(Y, Mo) co-doped TiO2 in the α-PbO2 structure (2 Y and 1 Mo on Ti sites per 16 f.u.), most stable of the configurations tested, unstressed
functional: HSE06 on r2SCAN+rVV10 geometries
remark: the same calculation in r2SCAN+rVV10 missed its lab check; the rutile cell is partly reconstructed; the rutile cell can't hold a distortion that may lower it; the α-PbO2-type cell is partly reconstructed; these methods wrongly put other TiO2 phases below rutile; the α-PbO2-type cell's phonons weren't tested
total-energy difference (this phase minus rutile): -70.1 meV per formula unit

F at the [1-210](20-21) STGB in hcp Ru (tilt axis [1-210], boundary plane (20-21)), solute on the Ru site 0.8 Å away from the interface plane, boundary area of 0.72 nm² per solute atom
functional: r2SCAN
remark: this method missed its lab check
solute segregation energy, referenced to a substitutional site in bulk Ru (negative values favour segregation): -1.36 eV

amorphous Ta2O5 with 4.7 OH per nm², reaction O-Ta(NMe2)4* + H2O → O-Ta(NMe2)3(OH)* + HNMe2 (co-reactant's ligand exchange; following O-H* + Ta(NMe2)5 → O-Ta(NMe2)4* + HNMe2; the grafted Ta is bonded to one O and one OH of the surface), 1.27 nm² cell
functional: transition-state theory on HSE06-D3(BJ)//r2SCAN+rVV10
remark: r2SCAN+rVV10 missed its lab check on barriers; a barrierless path may exist; one patch of a glass that a learned potential made; the products lie above the transition state
log10(rate/s⁻¹) per free site from the gas at 1 Torr, 100 °C: 2.4
log10(rate/s⁻¹) per free site from the gas at 1 Torr, 200 °C: 2.2
log10(rate/s⁻¹) per free site from the gas at 1 Torr, 300 °C: 2.1
log10(rate/s⁻¹) per free site from the gas at 1 Torr, 400 °C: 2.1

one W atom on suspended single-layer 1H-MoS2 with two adjacent S2 double vacancies, each an empty column
functional: rev-vdW-DF2 on r2SCAN+rVV10 geometries
remark: the same calculation in r2SCAN+rVV10 missed its lab check; at its deepest site the atom has taken the place of one Mo, which it pushed off
binding energy at the most stable site, relative to the free atom (positive = bound): 6.93 eV
energy relative to an adatom on the pristine sheet at its deepest site: -4.79 eV

cobalt interstitial in amorphous Si4O5N2, q = +1, average of the lowest-energy sites of the cells
functional: r2SCAN
remark: a learned potential made the glass
QTAIM charge of Co: 0.71 e
total spin magnetic moment: 2 μ_B

amorphous In-Ga-Zn oxide (In:Ga:Zn = 2:1:1), O atom (bonded to 3 In; 3.58 Å from the defect) at an O vacancy holding one H (charge -1; as H on metal; the missing O was bonded to 3 In and 1 Zn; nearest metals Zn at 1.7 Å, In at 1.9 Å, In at 2.0 Å, In at 2.4 Å and Ga at 3.7 Å)
functional: r2SCAN
remark: such values missed their lab check; a learned potential made the glass; it may ionize in a larger cell; metals trap two of the electrons, and in HSE06 such forms are almost never as stable as charge +1
¹⁷O quadrupole coupling C_Q (eQV_zz/h): 3.63 MHz
quadrupolar asymmetry parameter η_Q: 0.52

initially bare tetragonal SrTiO3(001), TiO2-ended, after replacing 5.0 O per nm² by S, surface unit cell of 1.21 nm²
functional: r2SCAN+rVV10
remark: a rebuilt layer, which a real surface needn't reach; from a provisional projection
average ICOHP per S–Sr bond, added S bound to 1 Sr and 2 Ti: -1.03 eV
avg. S–Sr ICOBI, added S coordinated by 1 Sr and 2 Ti atoms: 0.16
mean Ti–S ICOHP for added S bonded to 1 Sr and 2 Ti: -3.55 eV
mean Ti–S bond order ICOBI for added S bonded to 1 Sr and 2 Ti: 0.79

bare a-Al2O3 slab, reaction AlCl3* + TMEDA(g) → AlCl3(TMEDA)* (TMEDA = tetramethylethylenediamine) at a top Al atom (originally bonded to 3 O), surface unit cell of 1.11 nm²
functional: HSE06-D3(BJ)//r2SCAN+rVV10
remark: not checked against measurements; a state may be metastable; crowded by its periodic images; one patch of a glass that a learned potential made
reaction energy for uptake of the ligand: -0.89 eV

bare Si(100), with buckled dimers (p(2×2)), one impact of a neutral 50 eV Ne atom, incident along the normal, on a line that passes 1.79 Å from Si at the top and 0.84 Å from Si 1.4 Å below the top, slab at 0 K, depths below the host's highest atom, negative above it
functional: r2SCAN molecular dynamics
remark: one trajectory, not a mean
projectile depth at 0.6 fs: -2.77 Å
projectile depth at 3.6 fs: -2.12 Å
projectile depth at 6.6 fs: -1.47 Å
projectile depth at 9.6 fs: -0.82 Å
projectile depth at 12.6 fs: -0.17 Å
projectile depth at 15.8 fs: 0.47 Å

reaction Ir(CH2CHCH2)3(g) + 21/2 chd(g) → Ir(s) + 21/2 C6H6(g) + 9 CH4(g), chd: 1,3-cyclohexadiene
functional: RPBE//rev-vdW-DF2
remark: this method missed its lab check, putting depositions too far uphill
electronic energy change of the reaction, ΔE: -14.51 eV
Gibbs free energy of reaction at 200 °C and 1 bar partial pressure of each gas: -19.77 eV
Gibbs free energy of reaction at 300 °C and 1 bar partial pressure of each gas: -20.75 eV
Gibbs free energy of reaction at 400 °C and 1 bar partial pressure of each gas: -21.73 eV

VSi2 (P6222), V_Si–S complex, S neighbouring 5 V and 7 Si, vacancy creation included, S from H2S precursor giving off H2, Si removed to its elemental phase
functional: r2SCAN+rVV10 on rescaled r2SCAN geometries
remark: not checked against measurements
heat of solution without zero-point correction: 0.84 eV
solution energy E_sol with r²SCAN ZPE: 0.76 eV

wurtzite GaN (P63mc), nearest-neighbor Fe_Ga–Li_Ga pair, charge -1, spin 3, about Cs symmetry, nucleus: Fe with 4 N at 1.88 to 2.00 Å, part of the defect and with the most spin
functional: HSE06
remark: transition-metal guests' couplings missed their lab check; a state with opposed spins is lower; not HSE06's ground state; the orbital term is left out, and may be large
⁵⁷Fe principal HFCC (least of the three by magnitude): -11.9 MHz
principal value of A(⁵⁷Fe) with the middle absolute value: -12.1 MHz
principal ⁵⁷Fe hyperfine coupling constant of largest magnitude: -12.4 MHz
core-polarization contribution to the ⁵⁷Fe isotropic hyperfine coupling constant: -22.6 MHz

the reaction Mo(CH2CHCH2)Cp(CO)2(g) + 23/3 O3(g) → Mo(s) + 10 CO2(g) + 5 H2O(g)
functional: RPBE//rev-vdW-DF2
remark: this method missed its lab check, putting depositions too far uphill
electronic energy change of the reaction, ΔE: -59.17 eV
Gibbs free energy of reaction at 200 °C and 1 bar partial pressure of each gas: -62.85 eV
Gibbs free energy of reaction at 300 °C and 1 bar partial pressure of each gas: -63.69 eV
Gibbs free energy of reaction at 400 °C and 1 bar partial pressure of each gas: -64.52 eV

polar o-HfO2 with 18.8% of the cations replaced by Eu and 4.69% of the O sites left vacant as compensation, fully relaxed, single Hf26Eu6O61 SQS
functional: r2SCAN
remark: not checked against measurements; the polar phase is strongly distorted; a more distorted form of the stress-free polar phase is lower
a lattice parameter: 5.251 Å
lattice constant b: 5.141 Å
c lattice parameter: 5.169 Å

luzonite Ga0.75Al0.25As (P-43m), Ca_Al center, alloy with ordered site occupancies
functional: DD-RSH-CAM
remark: a further charge may be stable; this method missed its lab check
highest stable charge state: 0.00 e
lowest charge state that is stable: -1 e

(101)-oriented alpha-cristobalite SiO2 with 4.9 Q3 Si-OH surface sites per nm², band of the Si-O stretch of OH bonded to Si (2 modes per cell) at the reacting site after the step O-HfCl3* + NH3 → O-HfCl2(NH2)* + HCl (earlier: HfCl4 binds at O-H and loses Cl as HCl), 1.6 nm² supercell
functional: r2SCAN+rVV10
remark: such values missed their lab check in r2SCAN+rVV10; the product may have lower forms
intensity-weighted average harmonic wavenumber: 974 cm^-1
harmonic frequency with H replaced by D: 965 cm^-1